DFT results

According to HSE06+D3, an ultrathin sheet of diphosphorus trisulfide (P2S3) (Pmn2_1) (thickness 1 layer) has a calculated band gap of 3.6 eV.

At the PBEsol+DMFT level, Co2PdAu6 (C2/m) shows a calculated band gap of 0.0 eV.

According to DFT-HSE06, NiPdTi2 (Cmmm) has a calculated band gap of 0.0 eV.

At the WC level, MgPbSe2(100) surface (C2/m) (4.0 Å thick film) shows a calculated band gap of 2.2 eV.

In experiments on CuSeTe (phase not stated), the band gap is 0 eV (a metal, no gap). At the DFT-r2SCAN level, CuSeTe (P2_13) shows a calculated band gap of 0.0 eV.

According to DFT-HSE06, Al3Ga2Sb5 (Cm) has a calculated band gap of 1.4 eV.

At the DFT-HSE06 level, HgSe2TeZn2 (P3m1) shows a calculated band gap of 0.9 eV.

At the DFT (LDA) level, AlCa3O (Pm-3m) shows a calculated band gap of 0.0 eV.